formula	symmetry	case	functional	remark	result
Y₂Sb	No. 129	-	HISS	without LO-TO splitting	highest Γ-point phonon frequency 200 cm-1
ZrSSe	P21/m	-0.75% biaxial strain in the (100) plane	QSGW	-	computed minimum vertical band gap 1.750 eV
Ba2LaBiO6	Fm-3m	-	DFT-PBEsol	-	softest optical mode frequency at q = 0 (negative if unstable) -149.0 cm-1
CsAlBiH	No. 156	-	DFT-r2SCAN	-	mass density 5.043 g/cc; ⟨dNN⟩ 2.243 Å; unit cell dimension a 4.576 Å; length of lattice vector c 6.715 Å; mean first-shell distance at the Al site 1.645 Å
HfZrMoNi	No. 99	-	DFT-r2SCAN	-	formation enthalpy -0.2 eV atom⁻¹
K₂AgSb	No. 63	-	DFT-r2SCAN	-	formation enthalpy -0.5 eV atom⁻¹
HfSi₂C₃	No. 156	-	optB88-vdW	-	formation enthalpy -0.2 eV atom⁻¹
SrCaSb	No. 139	P = 2 GPa	LDA+SOC	without LO-TO splitting	highest Γ-point phonon frequency 225 cm-1
K₂CaIBr₃	No. 8	+3% axial strain in the [010] direction	DFT-r2SCAN	-	strain-induced change in total energy 2.886 meV per atom; tension-positive uniaxial stress 0.872 GPa
RhNiCuSn	F-43m	on the lattice of RhNiCuGa	DFT-PBEsol	doubtful	magnetization M 0.0 Bohr magnetons per atom
Ge5SSe3Te	R3m	-	DFT-PBEsol	-	mass density 5.689 g/cc; ⟨dNN⟩ 2.676 Å; unit cell dimension a 3.941 Å; length of lattice vector c 49.46 Å; ⟨dNN⟩ (Ge site, 6-fold coordination) 2.818 Å
Pt₂Ag₃	No. 71	-	DFT-HSE06	-	cell volume per atom 16 Å3/atom
Ta₅V	No. 65	-	DFT-PBEsol	-	room-temperature resistivity 20 micro-ohm cm
LiAgAl₂Te₄	No. 121	-	DFT-PBEsol	-	K0 40 GPa
Ga₃AlN₂P₂	No. 38	-	PBEsol+D3	-	cell volume per atom 15 Å3/atom
MgNbNi₂	No. 123	-	AM05	without LO-TO splitting	highest Γ-point phonon frequency 289 cm-1